{"compound": "TiVGe", "space_group": "P-62m", "method": "PBEsol+SOC", "remark": "doubtful: it includes the strain energy of another functional's geometry", "total energy with respect to the P4/nmm structure [meV/atom]": 110.0}
{"compound": "cubic CsRbTe", "space_group": "F-43m", "method": "LDA", "remark": "doubtful: it includes the strain energy of another functional's geometry", "total energy with respect to the P4/nmm structure [meV/atom]": 7.98}
{"compound": "wurtzite indium bismuthide", "method": "LDA", "remark": "doubtful: it includes the strain energy of another functional's geometry", "total energy with respect to the P4/nmm structure [meV/atom]": 52.43}
{"compound": "orthorhombic iridium monoboride", "space_group": "Cmcm", "method": "MACE-MPA-0 (machine-learned potential)", "total energy with respect to the P4/nmm structure [meV/atom]": -7.91}